Calculated properties

- GaRhSe3, Zn-for-Ga substitution in a sheet, 1 of 4 replaced: PBEsol (remark: doubtful) workfunction 5.49 eV
- Y5NiAu4 (P4/mmm), (110) surface, 7.5 Å film: r2SCAN workfunction 3.27 eV
- Sr4YTe5 (I4/m), (110) surface, 21.7 Å film: r2SCAN workfunction 2.01 eV
- CoLa2Ba (P-3m1), (11-20) facet, 10.1 Å thick film: r2SCAN+rVV10 workfunction 2.67 eV
- ScAgGa, (100) film, about 9 Å thick ({11-20} on the underlying hexagonal axes): r2SCAN workfunction 4.36 eV
- AlGa2Au3, film with its surfaces parallel to the (001) planes, t_film ≈ 10 Å, surface ∥ parent {001}_tet: HSE06 workfunction 4.02 eV
- Au2Pd3Ca (R-3m), (0001) facet, 14.0 Å thick film: r2SCAN workfunction 3.70 eV
- InAg5Au4 (C2/m), (100) facet, 14.5 Å thick film: SG4 (remark: doubtful: the k-mesh, or the interpolation on it, may be too coarse) workfunction 4.40 eV
- Sb2SSeTe, Ge-for-Sb substitution (site 4 of 6) in a sheet, 1 of 18 replaced: SCAN+rVV10 (remark: doubtful: the cells may differ in a second way, such as a distortion that only some of them made, so their differences needn't come from the stated change) workfunction 5.69 eV
- Al2Mo2Ti, film with its surfaces parallel to the (100) planes, ≈10-Å-thick layer with the outermost Al substituted by Pt, indices in the ordered crystal's lattice basis: r2SCAN workfunction 4.33 eV
- Zr6B2CS3 (C2/m), (100) facet, 15.0 Å thick film: r2SCAN workfunction 3.57 eV
- AlRuVTa (F-43m), (110) facet, 4.4 Å thick film: PBEsol workfunction 4.54 eV
- Hf2TiN (Immm), (010) surface, 8.1 Å film: HSE06 workfunction 3.31 eV
- AuCo2Sc4, film with its surfaces parallel to the (0001) planes, ≈14-Å-thick layer, indices in the ordered crystal's lattice basis: r2SCAN workfunction 2.72 eV
- MgZnO2, (001) film, about 12 Å thick ({110} on the underlying cubic axes), with Cu for the outermost Zn: r2SCAN+D3(BJ) (remark: doubtful) workfunction 6.03 eV
- NiV8 (I4/mmm), (100) facet, 13.0 Å thick film: PBEsol (remark: doubtful: the cells may be in different spin or electronic states, so their differences needn't come from the stated change) workfunction 3.83 eV
- Ti3Ge2 (P4/mbm), (100) facet, 6.7 Å thick film: WC workfunction 3.56 eV
- ZnCu2Mg4 (R-3m), (0001) facet, 7.0 Å thick film: HSE06 workfunction 3.43 eV
- Zn3Sr (Pmmn), (100) facet, 10.7 Å thick film: HISS workfunction 3.55 eV
- Au2MnMg (Fm-3m), (110) facet, 9.0 Å thick film: r2SCAN workfunction 4.19 eV
- Mo3W2Ta3 (Immm), (010) facet, 11.2 Å thick film: PBEsol workfunction 4.74 eV
- BiInAg (Immm), (001) facet, 11.7 Å thick film: r2SCAN+SOC workfunction 4.27 eV
- Nb2WMo8 (C2/m), (001) surface, 20.4 Å film: r2SCAN workfunction 3.66 eV
- PdPt8, film with its surfaces parallel to the (110) planes, approx. thickness: 12 Å, orientation: {100} (parent cubic basis), substitution: Ru for outermost Pt: HSE12s workfunction 5.48 eV